Calculated properties

| crystal | space group | case | functional | remark | result |
|---|---|---|---|---|---|
| low-density non-crystalline InGaZnO$_4$ (mass density 5.24 g/cm³) | - | In atom (bonded to 5 O; 3.97 Å from the defect) at an O vacancy (charge 0; the missing O was bonded to 2 In and 2 Zn; nearest metals In at 1.5 Å, Zn at 2.3 Å, In at 2.3 Å, Zn at 3.3 Å and Ga at 3.4 Å) | HSE06 on r2SCAN geometries | such values missed their lab check, which had only other elements; a learned potential made the glass | indium-115 quadrupolar coupling C_Q -278 MHz |
| a Si dangling bond (backed by three N) near the interface of SiO2 on Si3N4 (model 2) | - | 2.4 Å into the amorphous Si3N4 from interface 2 | HSE | one site in one model | net spin magnetic moment in charge state 0 1 μB; minimum bond length at the Si atom (Si–N bond), charge state 0 1.762 Å; intrinsic atomic orbital (IAO) partial charge of Si in charge state 0 1.08 e; max. Hirshfeld spin per atom (Si, q = 0) 0.64 μB |
| InAs (space group F-43m) doped with 5.6×10²⁰ cm⁻³ Si occupying 3.12% of the In sublattice | - | non-SOC calculation, ordered array of charge-neutral dopants, undoped r2SCAN+rVV10 cell parameters | HSE06 on r2SCAN geometries | this method missed its lab check; the Fermi level is uncertain; the sampled k-points may miss some valleys | Fermi energy referenced to the VBM 1.668 eV; blue shift of the absorption edge 1.395 eV |
| reaction MgH(OH)(g) + e⁻ → Mg(OH)⁺(g) + H⁻(g) + e⁻ | - | - | PBE0-D3(BJ)//ωB97X-D3(BJ) | not checked against measurements | minimum energy thermochemically required for the reaction at 0 K 9.75 eV |
| gas-phase ion-pair formation e⁻ + MoO2(acac)2 → MoO2(acac)⁺ + acac⁻ + e⁻ | - | acac: acetylacetonato | r2SCAN-D4//ωB97X-D3(BJ) | not checked against measurements | minimum energy thermochemically required for the reaction at 0 K 7.54 eV |
| amorphous SiO$_2$ surface with an OH density of 4.1 nm⁻² | - | reaction O-H* + RuO4 → O-RuO3(OH)* at a full inhibitor layer of butanoic acid (bound by nPrCOOH + OH* → C4H7O2* + H2O; 3.4 per nm²), A = 1.45 nm² per cell | HSE06-D3(BJ)//r2SCAN+rVV10 | not checked against measurements; its electronic state is in doubt; one patch of a glass that a learned potential made; the slab has a lower form | energy of the adsorbed products relative to the separated reactants 1.56 eV |
| SiC adsorbed on Si-terminated TaSi2(10-12) | - | - | optB88-vdW//rev-vdW-DF2 | the same calculation in rev-vdW-DF2 missed its lab check | formation energy (gas-phase references: CH$_4$, SiH$_4$, H$_2$) 0.67 eV |
| bare Mo(110) | - | C atom (in C8H10O2Ru; bonded to 2 H, C and Ru; one of 2 alike) of the adsorbed product of the step Ru(dmbd)(CO)3 → Ru(dmbd)(CO)2* + CO* (dmbd = 2,3-dimethylbutadiene), coverage 0.89 per nm² | r2SCAN+rVV10 | the product may have lower forms | bond distance R(C–H) 1.08 Å; internuclear distance of the carbon-carbon bond 1.43 Å; bond distance R(C–Ru) 2.17 Å; height above the topmost non-hydrogen atom of the adsorbate-free surface 4.0 Å |
| palladium segregated at the Mo(001)∥TiN(001) coincidence interface | - | A = 0.79 nm² per solute, coincidence lattice of 8:9 surface meshes, azimuthal rotation 45°, TiN strained by -0.7% and -0.7% | r²SCAN | not checked against measurements; an idealized interface, with no sites tried inside the TiN | E$_{seg}$^FS, solute from a bulk substitutional site in Mo to the TiN fracture surface (negative = binding) 0.64 eV |
| Si(100)-(2×1) surface with every surface dimer terminated by one F per atom | - | etch step (*Si)2(*SiF)Si• + CCl4(g) → (*Si)2(*SiF)SiCl + CCl3(g) (the dangling bond taking Cl from CCl4), surface area of 1.18 nm² per cell | r2SCAN+rVV10 | not checked against measurements | reactant adsorption energy before reaction (negative means binding) -0.43 eV; reaction energy at infinite separation of both reactants and products -1.36 eV; ΔE$_{rxn}$ (separated reactants → adsorbed products, before desorption) -1.58 eV; E$_{des}$ of the gaseous product 0.22 eV |
| tetragonal P42/nmc ZrO$_2$ with In and Nb substituting 12.5% and 12.5% of the cations, respectively | - | 0 GPa, Zr$_{24}$In$_4$Nb$_4$O$_{64}$ quasirandom supercell, single configuration | GGA-PBEsol | not checked against measurements | pseudocubic short-axis length 5.072 Å; pseudocubic lattice parameter b$_{pc}$, with a$_{pc}$ ≤ b$_{pc}$ ≤ c$_{pc}$ 5.073 Å; largest pseudocubic lattice parameter 5.228 Å |
| cubic Ru | Fm$\bar{3}$m | Sn_Ru at the (111) intrinsic stacking fault | RPBE on rescaled r2SCAN geometries (VASP) | not checked against measurements; the reference site may not be converged | segregation energy at the site closest to the fault plane (negative = bound) 0.734 eV; segregation energy at the lowest-energy site near the fault (negative = bound) -0.069 eV |